First-principles data

| Formula | Space group | System | Theory | Remark | Mean Fermi velocity [×10⁵ m/s] |
|---|---|---|---|---|---|
| B2 ScPt | #221 | r2SCAN structure | HSE06 | the lattice has imaginary phonons at 295 K in one or more functionals | 10.1 |
| La5Ru3Al2 | #199 | r2SCAN structure | PBEsol | - | 2.45 |
| LaNi | Cmcm | r2SCAN structure, axes a < c < b | r²SCAN with spin–orbit coupling | - | 4.78 |
| YRu3B2 | #191 | r2SCAN structure | r²SCAN with spin–orbit coupling | - | 4.38 |
| LaNi5P3 | #63 | r2SCAN structure, axes a < c < b | PBEsol | - | 2.35 |
| Pt3In7 | Im-3m | r2SCAN structure | HSE06 | - | 10.6 |
| B2 LuZn | Pm-3m | r2SCAN structure | r2SCAN | - | 6.04 |
| Heusler ScPd2Sn | Fm-3m | r2SCAN structure | PBEsol | - | 5.49 |
| Pd3In | #221 | r2SCAN structure | r2SCAN | - | 5.94 |
| ZrGeSb | P4/nmm | r2SCAN structure | HSE06 | - | 8.49 |
| Ba3Ge2N2 | #11 | r2SCAN structure, axes b < a < c | LAK | without dispersion, so weakly bound layers or chains may lie too far apart | 4.49 |
| D024 TiPd3 | - | r2SCAN structure | PBEsol | - | 3.93 |
| shandite (Ni3Pb2S2) | - | r2SCAN structure | PBEsol | - | 3.01 |
| YZn12 | #139 | r2SCAN structure | PBEsol | - | 10.5 |
| YAgPb | #189 | r2SCAN structure | HSE06 | - | 4.10 |
| C15 HfW2 | Fd-3m | r2SCAN structure | r²SCAN with spin–orbit coupling | - | 6.73 |